crystal  symmetry  method  remark  result
Na₂Al₂O(BO₃)₂  P312  DFT-r2SCAN  without LO-TO splitting  highest zone-center phonon 1284 cm⁻¹
LiPtH₂  I4₁/amd  DFT-r2SCAN  -  magnetic moment 0.00 μB per atom